Computed values

Formula, Functional, Remark, Result
film of I4/mmm TiAl3(001) on P42/mnm MnO2(100), r2SCAN+rVV10, -, shortest interfacial contact distance 1.78 Å
Pb(001) on MoN-ended MoN(11−20) (δ-MoN structure), r2SCAN+rVV10, -, interface separation energy 1.55 J m⁻²; work of adhesion (capped at twice the metal surface energy) 0.93 J m⁻²; contact angle 0 deg; interface distance d_int 2.30 Å
La3Sn7–GaAs(001) interface, r²SCAN, -, interfacial energy γ -0.10 J m⁻²
I-42d CdSiAs2(110) grown on I-42d MgGeAs2(110), r2SCAN+rVV10 with dielectric-dependent hybrid r2SCAN band edges, not checked against measurements, VBO (CdSiAs2 relative to MgGeAs2) 0.16 eV; CBO (CdSiAs2 relative to MgGeAs2) 0.02 eV